First-principles data

[r2SCAN+U] cubic Ba2FeHfO6 (Fm-3m): net magnetization = 0.00 μB per atom